Computed values

compound, system, method, remark, "change in work function on coating (the step in the vacuum level, with no band bending) [eV]"
unmodified AlN (10-10) surface, "ordered monolayer of the carboxylic acid C7H5F9O2 (R-COOH → RCOO* + H*, R = 1H,1H,2H,2H-perfluorohexyl, H* on a surface anion), packing density 3.24 molecules/nm², 1 per supercell", r²SCAN+rVV10 on rev-vdW-DF2 geometries, this kind of calculation missed its lab check; such changes were mostly too negative, -0.04